Calculated properties

TiN(100) (bare) vs. a-Si3N4 (NH2: 4.3 nm⁻², NH: 4.3 nm⁻²), initial uptake of tricarbonyl(trimethylenemethane)ruthenium after the inhibitor ethanol (100 Pa; a layer with a one-molecule gap in each cell wherever it stays), p_precursor = 10 Pa by transition-state theory on optB88-vdW//r2SCAN+rVV10 (no better than guessing on published processes) (remark: r2SCAN+rVV10 missed its lab check on sticking probabilities; first steps on ideal surfaces, not a film's selectivity; one patch of a glass that a learned potential made; the limits are for a further step that takes 1 s or no time; the slab has a lower form; this approach missed its lab check on selectivity; uptake on Si3N4 is rough; uptake on TiN(100) may be too low) -> lower limit of log10 of the uptake rate on TiN(100) over that on Si3N4 (150 °C) -21.2, lower limit of log10 of the uptake rate on TiN(100) over that on Si3N4 (250 °C) -19.6, lower limit of log10 of the uptake rate on TiN(100) over that on Si3N4 (350 °C) -18.6, upper limit of log10 of the uptake rate on TiN(100) over that on Si3N4 (150 °C) -7.3, upper limit of log10 of the uptake rate on TiN(100) over that on Si3N4 (250 °C) -4.9, upper limit of log10 of the uptake rate on TiN(100) over that on Si3N4 (350 °C) -4.4